Computed values

| compound | space group | functional | remark | energy of mixing ΔE_mix (reference states: La3CuO6 and Y3CuO6, both in space group P2/m) [meV/atom] |
|---|---|---|---|---|
| LaY2CuO6 | Pm | r2SCAN+D3(BJ) | doubtful: it includes the strain energy of another functional's geometry | 30.56 |
| monoclinic La2YCuO6 | P2/m | DFT-PBEsol | doubtful: the cell and its end members may not have kept one structure | 35.41 |